crystal & case & functional & remark & result \\
\hline
isolated neutral Mn–Kr atom pair & most stable electronic state found, E = 0 for the dissociated atoms & scalar-relativistic ωB97M-V & not checked against measurements & pair potential V(r) at r = 3.25 Å 0.122 eV; pair potential V(r) at r = 3.5 Å 0.047 eV; pair potential V(r) at r = 3.75 Å 0.010 eV \\
an isolated pair of neutral K and Ru atoms & lowest electronic state found, relative to the separate atoms & scalar-relativistic r²SCAN & not checked against measurements & pair potential V(r) at r = 2 Å 0.767 eV; pair potential V(r) at r = 2.2 Å 0.043 eV; pair potential V(r) at r = 2.4 Å -0.436 eV; pair potential V(r) at r = 2.6 Å -0.834 eV \\
an isolated pair of neutral He and Pd atoms & lowest electronic state found, relative to the separate atoms & scalar-relativistic Hartree-Fock & not checked against measurements & pair potential V(r) at r = 0.7 Å 66.22 eV; pair potential V(r) at r = 0.8 Å 40.17 eV; pair potential V(r) at r = 0.9 Å 24.81 eV; pair potential V(r) at r = 1 Å 15.42 eV; pair potential V(r) at r = 1.1 Å 9.613 eV; pair potential V(r) at r = 1.2 Å 6.023 eV \\
isolated neutral As–Zr atom pair & most stable electronic state found, E = 0 for the dissociated atoms & scalar-relativistic PBE0 & not checked against measurements & pair potential V(r) at r = 0.3 Å 8389.9 eV; pair potential V(r) at r = 0.35 Å 5664.2 eV; pair potential V(r) at r = 0.4 Å 3915.5 eV; pair potential V(r) at r = 0.45 Å 2809.0 eV; pair potential V(r) at r = 0.5 Å 2084.8 eV; pair potential V(r) at r = 0.6 Å 1115.6 eV \\
an isolated pair of neutral Mg and As atoms & lowest electronic state found, relative to the separate atoms & scalar-relativistic LDA & not checked against measurements & pair potential V(r) at r = 1.8 Å 1.895 eV; pair potential V(r) at r = 2 Å -0.131 eV; pair potential V(r) at r = 2.2 Å -0.912 eV; pair potential V(r) at r = 2.4 Å -1.048 eV \\
an isolated pair of neutral Ir and Tl atoms & lowest electronic state found, relative to the separate atoms & scalar-relativistic Hartree-Fock & not checked against measurements; lacks spin-orbit coupling, which matters here & pair potential V(r) at r = 2 Å 5.174 eV; pair potential V(r) at r = 2.2 Å 1.641 eV; pair potential V(r) at r = 2.4 Å -0.008 eV \\
isolated neutral O–Cl atom pair & most stable electronic state found, E = 0 for the dissociated atoms & scalar-relativistic CCSD(T) & not checked against measurements & pair potential V(r) at r = 0.1 Å 10139.8 eV; pair potential V(r) at r = 0.125 Å 7123.9 eV; pair potential V(r) at r = 0.15 Å 5268.1 eV; pair potential V(r) at r = 0.2 Å 3143.7 eV; pair potential V(r) at r = 0.25 Å 1991.5 eV; pair potential V(r) at r = 0.3 Å 1317.1 eV \\
an isolated pair of neutral B and Nb atoms & lowest electronic state found, relative to the separate atoms & scalar-relativistic ωB97M-V & not checked against measurements & pair potential V(r) at r = 0.125 Å 9543.7 eV; pair potential V(r) at r = 0.15 Å 6891.2 eV; pair potential V(r) at r = 0.2 Å 4022.5 eV; pair potential V(r) at r = 0.25 Å 2612.6 eV; pair potential V(r) at r = 0.3 Å 1767.4 eV; pair potential V(r) at r = 0.35 Å 1215.9 eV \\
isolated neutral Ru–Sb atom pair & most stable electronic state found, E = 0 for the dissociated atoms & scalar-relativistic Hartree-Fock & not checked against measurements & pair potential V(r) at r = 0.35 Å 8676.3 eV; pair potential V(r) at r = 0.4 Å 5975.0 eV; pair potential V(r) at r = 0.45 Å 4307.7 eV; pair potential V(r) at r = 0.5 Å 3205.6 eV; pair potential V(r) at r = 0.6 Å 1840.0 eV; pair potential V(r) at r = 0.7 Å 1058.4 eV \\
isolated neutral Li–Cd atom pair & most stable electronic state found, E = 0 for the dissociated atoms & scalar-relativistic LDA & not checked against measurements & pair potential V(r) at r = 0.1 Å 9662.3 eV; pair potential V(r) at r = 0.125 Å 6657.0 eV; pair potential V(r) at r = 0.15 Å 4835.5 eV; pair potential V(r) at r = 0.2 Å 2863.8 eV; pair potential V(r) at r = 0.25 Å 1851.2 eV; pair potential V(r) at r = 0.3 Å 1237.0 eV \\
an isolated pair of neutral La atoms & lowest electronic state found, relative to the separate atoms & scalar-relativistic r²SCAN & not checked against measurements; r2SCAN's free La atom has a configuration that isn't the lowest in CCSD(T) & pair potential V(r) at r = 2 Å 4.455 eV; pair potential V(r) at r = 2.2 Å 0.062 eV; pair potential V(r) at r = 2.4 Å -1.786 eV; pair potential V(r) at r = 2.6 Å -2.328 eV \\
an isolated pair of neutral N and Rb atoms & lowest electronic state found, relative to the separate atoms & scalar-relativistic LDA & not checked against measurements & pair potential V(r) at r = 0.15 Å 8677.7 eV; pair potential V(r) at r = 0.2 Å 5025.8 eV; pair potential V(r) at r = 0.25 Å 3249.2 eV; pair potential V(r) at r = 0.3 Å 2177.1 eV; pair potential V(r) at r = 0.35 Å 1490.3 eV; pair potential V(r) at r = 0.4 Å 1049.0 eV \\
isolated neutral He–Co atom pair & most stable electronic state found, E = 0 for the dissociated atoms & scalar-relativistic MP2 & not checked against measurements & pair potential V(r) at r = 2.2 Å 0.212 eV; pair potential V(r) at r = 2.4 Å 0.138 eV; pair potential V(r) at r = 2.6 Å 0.085 eV; pair potential V(r) at r = 2.8 Å 0.049 eV \\
an isolated pair of neutral Ar and Cu atoms & lowest electronic state found, relative to the separate atoms & scalar-relativistic LDA & not checked against measurements & pair potential V(r) at r = 1.1 Å 43.39 eV; pair potential V(r) at r = 1.2 Å 27.59 eV; pair potential V(r) at r = 1.3 Å 17.26 eV; pair potential V(r) at r = 1.4 Å 10.59 eV; pair potential V(r) at r = 1.5 Å 6.363 eV; pair potential V(r) at r = 1.6 Å 3.731 eV \\
isolated neutral F–Rb atom pair & most stable electronic state found, E = 0 for the dissociated atoms & scalar-relativistic MP2 & not checked against measurements & pair potential V(r) at r = 1.6 Å -0.305 eV; pair potential V(r) at r = 1.8 Å -3.489 eV \\
isolated neutral In–Ta atom pair & most stable electronic state found, E = 0 for the dissociated atoms & scalar-relativistic ωB97M-V & not checked against measurements; lacks spin-orbit coupling, which matters here & pair potential V(r) at r = 1.8 Å 10.08 eV; pair potential V(r) at r = 2 Å 3.955 eV; pair potential V(r) at r = 2.2 Å 0.991 eV; pair potential V(r) at r = 2.4 Å -0.594 eV; pair potential V(r) at r = 2.6 Å -1.227 eV \\